DFT results

ordered In$_{0.75}$Al$_{0.25}$As(11$\bar{2}$0) (space group R3m, #160) by r²SCAN -> ionization potential (IP) 5.23 eV
La$_{2}$Po$_{3}$(0001) (space group R$\bar{3}$m, #166) by r²SCAN -> ionization potential (IP) 6.04 eV
Cs$_{4}$Bi$_{2}$O$_{5}$(201) (space group C2/m, #12) by r2SCAN+rVV10 -> ionization potential (IP) 3.36 eV
Cs2TiI6 double perovskite, (111) slab by r²SCAN -> ionization potential (IP) 5.72 eV